Calculated properties

Within DFT-r2SCAN, TiPdAu2 [Pmmn] is found to have an E$_{form}$ of -0.48 eV/atom.
ZrCoSn [No. 189] was studied in DFT-r2SCAN, where its density equals 8.44 g cm⁻³, its E$_{compound}$ − E$_{competing}$ phases equals 20 meV per atom, its cohesive energy (E$_{coh}$) equals 5.00 eV/atom and its total DOS at the Fermi energy equals 0.22 per eV per atom.
Within r2SCAN+rVV10, the (232) surface of In5SnSb3Te [P1] is found to have a surface energy of 0.54 J m⁻².
Within HSE06, with r2SCAN's spin-orbit correction and a shift set by hand, Bi$_{3}$In$_{2}$Se$_{7}$I [No. 62] (light: 638, lifetime: 1, gap: HSE06, bands: semilocal, shift: 0.39) (remark: with an input set by hand) is found to have a calculated cell absorber E$_{g}$ of 1.80 eV.
Within r2SCAN+rVV10, trigonal Te [No. 152] is found to have a compression modulus of 25 GPa. Measurements on it find a bulk modulus of 23 GPa (298 K, isothermal).
Within r2SCAN, Reuss's bound at 300 K, CaNi$_{12}$B$_{6}$ [No. 166] is found to have a r2SCAN-calculated K$_{Reuss}$ at 300 K of 183.5 GPa.
Mg$_{4}$TiN$_{4}$ [No. 2] was studied in AFQMC on the volume (with the RPA's size correction), where its auxiliary-field QMC bulk modulus B equals 130.9 GPa, its equilibrium volume V$_{0}$ from auxiliary-field QMC equals 11.96 Å3/atom and its ΔV/V (AFQMC − DFT) equals 0.8 %.
ScNi$_{4}$Au [No. 216] was studied in DFT-r2SCAN, where its compression modulus equals 167 GPa.
Within r2SCAN+rVV10, AgGa(SO$_{4}$)$_{2}$ [No. 12] is found to have a calculated E$_{g}$ of 3.54 eV.
AsPO$_{4}$ [No. 62] was studied in HSE06+D3, where its calculated E$_{g}$ equals 6.57 eV.
cubic Li3Bi [Fm-3m] was studied in HSEsol, where its calculated minimum direct band gap equals 1.74 eV, its calculated energy gap including spin-orbit interaction equals 0.22 eV, its density equals 5.24 g cm⁻³ and its E$_{compound}$ − E$_{competing}$ phases equals -78 meV per atom. Experimentally, it has a band gap of 0.7 eV (thermal gap) and a density of 4.98 g/cm³ (cubic).
Ti2NbZn [P4/mmm] was studied in DFT-r2SCAN, where its density equals 6.28 g cm⁻³, its E$_{compound}$ − E$_{competing}$ phases equals 25 meV per atom, its cohesive energy (E$_{coh}$) equals 4.43 eV/atom and its total DOS at the Fermi energy equals 0.76 per eV per atom.
Within DFT-r2SCAN, Ba$_{5}$Y$_{2}$Al$_{2}$ZrO$_{13}$ [No. 194] is found to have a net magnetization of 0.00 Bohr magnetons per atom.
Within r2SCAN+rVV10, Fe$_{2}$AuGaTe$_{4}$ [No. 121] is found to have an E$_{form}$ of -0.09 eV/atom.
La$_{2}$IrGe$_{3}$ [No. 191] was studied in DFT-r2SCAN, where its density equals 8.29 g cm⁻³, its E$_{compound}$ − E$_{competing}$ phases equals -25 meV per atom, its cohesive energy (E$_{coh}$) equals 5.37 eV/atom and its total DOS at the Fermi energy equals 0.45 per eV per atom.
Within DFT-r2SCAN, LiCrS$_{2}$ [No. 164] is found to have an E$_{form}$ of -1.30 eV/atom.